Calculated properties

Ge3Si3N8 [P-6], C substituting for N (next to 3 Si), 6.25% C by DFT-PBEsol => net magnetic moment of the simulation cell (spin only) 0.999 Bohr magnetons, largest atomic spin magnetic moment 0.353 Bohr magnetons
SnSi3O8 [Immm], neutral Si vacancy (site 1 of 2), 48-atom cell by r2SCAN+D3(BJ) => net magnetic moment of the simulation cell (spin only) 3.926 Bohr magnetons, largest atomic spin magnetic moment 0.409 Bohr magnetons
WCr<sub>2</sub>P<sub>3</sub> [P-6m2], iron incorporated on the chromium sublattice, substituted fraction x = 1/8 by rVV10 (remark: doubtful) => net magnetic moment of the simulation cell (spin only) 2.061 Bohr magnetons
Na<sub>4</sub>HgP<sub>2</sub> [R-3m], germanium incorporated on the phosphorus sublattice, substituted fraction x = 1/8 by LAK => net magnetic moment of the simulation cell (spin only) 1 Bohr magnetons, largest atomic spin magnetic moment 0.265 Bohr magnetons
In<sub>5</sub>AlN<sub>6</sub> [P3m1], neutral indium vacancy (site 1 of 5), calculated in a cell of 36 atoms by r2SCAN+D3(BJ) => net magnetic moment of the simulation cell (spin only) 3 Bohr magnetons, largest atomic spin magnetic moment 0.674 Bohr magnetons
BaPbTi<sub>2</sub>O<sub>6</sub> [Imm2], iron incorporated on the titanium sublattice, 12.5% Fe doping by PBEsol+U => net magnetic moment of the simulation cell (spin only) 4 Bohr magnetons, largest atomic spin magnetic moment 3.498 Bohr magnetons
scheelite hafnium germanate, aluminum incorporated on the germanium sublattice, 25% Al doping by DFT-PBE => net magnetic moment of the simulation cell (spin only) 1 Bohr magnetons, largest atomic spin magnetic moment 0.104 Bohr magnetons
In<sub>2</sub>Ga<sub>2</sub>SSe<sub>3</sub> [P3m1], lead incorporated on the indium sublattice (site 1 of 2), 12.5% Pb doping by PBEsol+D3 (remark: doubtful: the moment doesn't fit the electron count, so bands are partly filled on this k-mesh) => net magnetic moment of the simulation cell (spin only) 0.685 Bohr magnetons, largest atomic spin magnetic moment 0.168 Bohr magnetons
Ta3NbO10 [Amm2], As substituting for O (site 3 of 6), 1 in 20 by DFT-PBE => net magnetic moment of the simulation cell (spin only) 1 Bohr magnetons, largest atomic spin magnetic moment 0.350 Bohr magnetons
TlI [I4/mmm], neutral I interstitial, under +1% of biaxial strain in the (001) plane, 32-atom cell by DFT-r2SCAN (remark: doubtful) => net magnetic moment of the simulation cell (spin only) 0.500 Bohr magnetons, largest atomic spin magnetic moment 0.133 Bohr magnetons
Ba3ZrHf2O9 [P4/mmm], neutral Hf vacancy, 30-atom cell by DFT-PBEsol => net magnetic moment of the simulation cell (spin only) 3.937 Bohr magnetons, largest atomic spin magnetic moment 0.482 Bohr magnetons
yttrium orthoaluminate (YAlO<sub>3</sub>) [R3], phosphorus incorporated on the oxygen sublattice (next to 2 Al), 8.33% P doping by DFT-PBE => net magnetic moment of the simulation cell (spin only) 1 Bohr magnetons, largest atomic spin magnetic moment 0.410 Bohr magnetons
BN, Si substituting for B in a sheet, 25% Si by DFT (LDA) => net magnetic moment of the simulation cell (spin only) 1 Bohr magnetons, largest atomic spin magnetic moment 0.765 Bohr magnetons
GST124 (GeSb<sub>2</sub>Te<sub>4</sub>), neutral antimony vacancy (site 2 of 2) in a sheet, calculated in a cell of 28 atoms by DFT-PBE (remark: doubtful: the moment doesn't fit the electron count, so bands are partly filled on this k-mesh) => net magnetic moment of the simulation cell (spin only) 0.774 Bohr magnetons, largest atomic spin magnetic moment 0.128 Bohr magnetons
Al<sub>2</sub>PSb [P-4m2], tin incorporated on the antimony sublattice, substituted fraction x = 1/8 by DFT-PBE (remark: doubtful) => net magnetic moment of the simulation cell (spin only) 0.245 Bohr magnetons, largest atomic spin magnetic moment 0.028 Bohr magnetons
KNa4Cl5 [C2/m], neutral Cl vacancy (site 1 of 3), 30-atom cell by DFT-r2SCAN => net magnetic moment of the simulation cell (spin only) 1 Bohr magnetons, largest atomic spin magnetic moment 0.018 Bohr magnetons